1. α-quartz SiO2, tin-oxygen pair (Sn_Si–O_i), charge 0, C1 symmetry, atom: the defect's O, with 1 O and 1 Sn as neighbours: r²SCAN on-site IFC along the stiffest principal axis (rest of the lattice fixed) 24.2 eV/Å², second-largest eigenvalue of the single-atom Hessian (all other atoms frozen) 21.4 eV/Å², self-force constant along the softest principal axis with the rest of the lattice frozen 1.30 eV/Å²
2. a-InGaZnO4 cooled at a rate of 3 × 10¹² K/s, Ga atom (bonded to 4 O; 3.63 Å from the defect) at interstitial H (charge -1; as H on metal; nearest metals Zn at 1.6 Å, In at 1.8 Å, In at 3.4 Å, In at 3.4 Å and Zn at 3.4 Å): r²SCAN (remark: such values missed their lab check; a learned potential made the glass; usually not the lowest form at this charge; includes a lasting rearrangement of the glass) ⁷¹Ga quadrupole coupling C_Q (eQV_zz/h) 22.7 MHz, quadrupolar asymmetry 0.33